First-principles data

Formula	Space group	System	Functional	Result
BaSrZr2O6	P4/mmm	under +4.5% shear between [100] and [001]	PET-OMAD-S (machine-learned potential)	ΔE vs. the undeformed cell 6.588 meV/atom; shear stress 3.277 GPa
AlVSe4	-	two-dimensional (2D) nanosheet, -0.75% in-plane biaxial strain	DFT-PBEsol	ΔE vs. the undeformed cell 0.918 meV/atom; average in-plane stress (tensile positive) -0.629 N/m
2H-tungsten ditelluride	-	+0.8% biaxial strain parallel to (0001)	rev-vdW-DF2	ΔE vs. the undeformed cell 1.491 meV/atom; average in-plane stress (σ_xx + σ_yy)/2 (tensile > 0) 1.195 GPa
ZrNbMo2N4	P2/m	biaxially strained by +1.5% in the (001) plane, cell otherwise fixed	PET-OMat-S (machine-learned potential)	ΔE vs. the undeformed cell 9.195 meV/atom; average in-plane stress (σ_xx + σ_yy)/2 (tensile > 0) 8.681 GPa